Computed values

r2SCAN predicts that Sc2Si9B36C (Cm, no. 8) has a hole eff. mass (9° from a) of 0.66 mₑ, a m_h at 9° to the (001) plane normal of 0.91 mₑ and a hole eff. mass (b direction) of 0.93 mₑ.
r2SCAN+rVV10 predicts that K2LiAsBr6 (R-3) has a m* of holes parallel to the (001) plane of 2.2 mₑ and a m_h* along c of 1.6 mₑ.
r2SCAN gives Na2Tl2OsO6 (C2/m, no. 12) a m_h* (3° from c) of 0.072 mₑ, a hole eff. mass (b direction) of 0.39 mₑ and a hole effective mass at 3° from the normal to the bc plane of 0.62 mₑ.
r2SCAN gives RbTlZnF6 (P312) a m* of holes parallel to the (001) plane of 14 mₑ.
r2SCAN+rVV10 predicts that LiUO2(PO4)·4H2O (P4/n, no. 85) has a m* of holes parallel to the (001) plane of 7.0 mₑ.
r2SCAN predicts that Sr3W2O9 (C2/c, no. 15) has a hole effective mass at 23° from the normal to the bc plane of 2.5 mₑ, a m_h* (23° from c) of 5.2 mₑ and a hole eff. mass (b direction) of 6.2 mₑ.
r2SCAN+rVV10 gives GdHIF (R-3m, no. 166) a m* of holes parallel to the (001) plane of 1.1 mₑ and a m_h* along c of 15 mₑ.
r2SCAN+rVV10 gives MgHgBr2 (R-3m, no. 166) a m* of holes parallel to the (001) plane of 0.58 mₑ.
r2SCAN+rVV10 predicts that CsPb(BF4)Br2 (P-4m2, no. 115) has a m* of holes parallel to the (001) plane of 0.35 mₑ and a m_h* along c of 17 mₑ.
r2SCAN predicts that CsSr2IO6 (R3) has a m* of holes parallel to the (001) plane of 7.2 mₑ.
r2SCAN gives Ag2BiF5 (Pnma, no. 62) a hole eff. mass (b direction) of 2.7 mₑ, an effective mass of holes in the a direction of 13 mₑ and a m_h* along c of 33 mₑ.
r2SCAN gives RbNa3Cu2P2 (Pm) a hole eff. mass (b direction) of 0.55 mₑ, an effective mass of holes along c* of 2.2 mₑ and an effective mass of holes in the a direction of 5.3 mₑ.
r2SCAN+rVV10 predicts that LaUSe4 (C2/m, no. 12) has a m_h at 5° to the (001) plane normal of 3.8 mₑ, a hole eff. mass (5° from a) of 5.0 mₑ and a hole eff. mass (b direction) of 8.3 mₑ.
r2SCAN+rVV10 gives LaBi5O9 (Cm, no. 8) a hole eff. mass (b direction) of 1.3 mₑ.
r2SCAN+rVV10 gives C8H8FNO2 (P21/c, no. 14) a hole eff. mass (b direction) of 3.3 mₑ and an effective hole mass 2° away from the [10−1] direction of 34 mₑ.
r2SCAN predicts that Li2NdTmSe4 (P2/m, no. 10) has a m_h* (⊥ bc plane) of 0.35 mₑ, a m_h* along c of 1.9 mₑ and a hole eff. mass (b direction) of 1.9 mₑ.
r2SCAN gives beta-BIBO a hole eff. mass (b direction) of 0.79 mₑ, an effective mass of holes in the a direction of 1.9 mₑ and an effective mass of holes along c* of 21 mₑ.
r2SCAN+rVV10 gives RbNa2NpI6 (R3, no. 146) a m* of holes parallel to the (001) plane of 31 mₑ and a m_h* along c of 5.9 mₑ.
r2SCAN+rVV10 predicts that Ra2Ca2Bi2O (I4/mmm, no. 139) has a m* of holes parallel to the (001) plane of 0.19 mₑ and a m_h* along c of 2.1 mₑ.
r2SCAN predicts that CdPd2(PO4)2 (Fddd, no. 70) has a hole eff. mass (b direction) of 1.1 mₑ, an effective mass of holes in the a direction of 2.9 mₑ and a m_h* along c of 16 mₑ.
r2SCAN+rVV10 gives C10H12F8 (P21/c, no. 14) a hole eff. mass (b direction) of 2.9 mₑ, a m_h* along c of 3.4 mₑ and a m_h* (⊥ bc plane) of 26 mₑ.
r2SCAN+U gives Li6CrO5Br (I-4m2) a m* of holes parallel to the (001) plane of 4.9 mₑ.
r2SCAN+U predicts that CsNiO2 (C2/m, no. 12) has a m_h* along c of 1.6 mₑ and a hole eff. mass (b direction) of 9.4 mₑ.
r2SCAN gives K2Cu2PaS4 (C2/m, no. 12) a hole eff. mass (b direction) of 0.26 mₑ, a m_h* (15° from c) of 3.5 mₑ and a hole effective mass at 15° from the normal to the bc plane of 10 mₑ.